| Crystal | Space group | Functional | d ln μ/d ln V of the magnetic moment μ | Hydrostatic bulk modulus [GPa] |
|---|---|---|---|---|
| hexagonal chromium monoarsenide (CrAs) | P6_3/mmc | DFT-r2SCAN | 0.79 | 103 |
| V3Ru4Zn | Pmmm | DFT-r2SCAN | 20.0 | 247 |